First-principles data

Ta (Im-3m, #229) (in tension along [110], other stresses relaxed) was studied in DFT-r2SCAN (remark: past the first instability in r2SCAN), where its shortest Ta-Ta distance (among the unstrained crystal's neighbours, at the highest stress) equals 2.7 Å and its longest Ta-Ta distance (among the unstrained crystal's neighbours, at the highest stress) equals 3.87 Å.